{"compound": "Ge interstitial in a-Ru70Ta30", "system": "inserted into the largest voids, then relaxed, average over sites", "method": "r2SCAN", "remark": "a learned potential made the glass", "Q_B(Ge), relaxed site [e]": -0.21, "atomic volume of Ge at its relaxed site from Bader analysis [Å3]": 14.1, "magnetic moment of Ge at rest [μ_B]": 0, "nearest-neighbour distance from Ge at its equilibrium position [Å]": 2.43}
{"compound": "gas-phase abstraction Si(CH3)3(N(CH3)2) + CF3 → Si(CH3)3(N(CH2)(CH3)) + CHF3", "method": "ωB97X-D3(BJ)", "first reactant's reacting C–H bond length [Å]": 1.10, "Mayer bond order of the reacting C-H bond in the first reactant": 0.96, "q(C) at the reaction center of reactant 1 (Hirshfeld) [e]": -0.07}
{"compound": "zinc-blende GaP", "space_group": "F-43m", "system": "Ni migration by the interstitial mechanism, path: the lowest for long-range travel, charge 0", "method": "r2SCAN", "remark": "not checked against measurements", "migration barrier [eV]": 0.66, "ΔV_m (> 0 if the migration barrier rises under compression) [Å3]": -1.2, "rate of change of the diffusion barrier with equibiaxial tensile strain in the (001) plane, lowest value over orientations [meV/%]": 5, "maximum ∂E_m/∂ε_biax over orientations, (001) plane, tensile strain positive [meV/%]": 12, "minimum strain derivative of the migration barrier over orientations, uniaxial stress along [110] (tensile strain positive) [meV/%]": -14, "(∂E_m/∂ε)_max over orientations, uniaxial stress along [110], tension positive [meV/%]": 25}
{"compound": "a-SiO2 functionalized with OH at 4.1 groups/nm²", "system": "Sn atom (in Br2Sn; bonded to 2 Br, and to 2 O of the surface) of the adsorbed product of the step O-H* + O-SnBr3* → (O)2SnBr2* + HBr (earlier: SnBr4 binds at O-H and loses Br as HBr), coverage 0.69 × 10¹⁴ cm⁻²", "method": "r2SCAN on r2SCAN+rVV10 geometries", "remark": "one small patch, and a learned potential made the glass; the surface is metastable, as it has a lower form; the product may have lower forms", "Bader charge on Sn in the ground state [e]": 2.09, "Q_Bader of Sn (final state, incl. core-hole charge) [e]": 2.27, "ΔN_Bader of the adsorbate (core-hole state minus ground state, overestimates charge transfer)": 0.31}